First-principles data

silver subfluoride (Ag2F) in P-3m1, (01-11) surface | BEEF-vdW, on RPBE's structures (remark: relaxed again to a volume 11% larger than its try's) | energy of adsorption E_ad of oxygen at the BEEF-vdW level 2.28 eV | adsorption energy ΔE_ads of OOH calculated with the BEEF-vdW functional 3.94 eV | BEEF-vdW adsorption energy difference E_ads(O) − E_ads(OOH) -1.65 eV
Y4Ge3 in I-43d, (211) surface | BEEF-vdW, on RPBE's structures | energy of adsorption E_ad of oxygen at the BEEF-vdW level -3.08 eV
Zr3N2 in R-3c, (01-12) surface | BEEF-vdW, on RPBE's structures | energy of adsorption E_ad of oxygen at the BEEF-vdW level -3.05 eV